Task: estimate the DFT (r2SCAN) result for an added fluorine atom in amorphous Ru80P20 (mean over cells, at the most stable site) (remark: a most stable site has a host atom moved to another place, and a lower one may have been missed; a learned potential made the glass).
Answer: distance from F to the nearest host atom 2.12 Å and coordination number of F 4.3